DFT results

Formula, Symmetry, Functional, Shear modulus [GPa], Young's modulus [GPa]
Sc2GeS, I41/amd, r2SCAN, 59, 146
Ti3TaAl2C2, P3m1, r2SCAN, 130, 307
ThFe2Al10, Cmcm, r2SCAN, 84, 197
Hf2 Si1, I4/mcm, PBEsol, 105, 255
orthorhombic BaPbO3, -, r2SCAN, 40, 109
C2 Ni1 Th2, I4/mmm, r2SCAN, 55, 145
LuScO2, R-3m, r2SCAN, 60, 157
Ag1 Ga5 Te8, P-42m, r2SCAN+rVV10, 18, 47
Ta1 Zn3, Pm-3m, r2SCAN, 83, 210
Li2CdSnS4, I-4, r2SCAN, 16, 43
As5 Li11 Zr1, Cm, r2SCAN, 28, 67
MnCr(PO4)2, P21/m, r2SCAN+U, 51, 125
YCoO3, Pnma, r2SCAN, 108, 279
N1 Tc2, P6_3/mmc, r2SCAN+rVV10, 185, 478
Sc3 Se4, Cmmm, r2SCAN, 46, 111
Ga1 O3 Sc1, Pna2_1, r2SCAN+rVV10, 71, 189